First-principles data

Calculations on FeGa2O4 (I41/amd) with r2SCAN+U shifted to the HSE06 gap yield a computed energy difference ΔE (absorption onset minus band gap) of 1.66 eV, a threshold energy for direct absorption of 10 per micrometer of 5.55 eV, an α at 589 nm (direct transitions only) of 0.00 per μm and an ideal solar conversion efficiency of a 0.5 micron thick PV cell without phonon-assisted absorption of 0.6 %.
With r2SCAN shifted to the HSE06 gap, we obtain for Ba2BeN2 (I4/mmm) a computed energy difference ΔE (absorption onset minus band gap) of 0.32 eV, a threshold energy for direct absorption of 10 per micrometer of 2.66 eV, an α at 589 nm (direct transitions only) of 5.1 per μm and an ideal solar conversion efficiency of a 0.5 micron thick PV cell without phonon-assisted absorption of 18.3 %.